GGA-PBEsol gives GaLa₂O₆Ti in R3̄ a volume of 12 Å³/atom.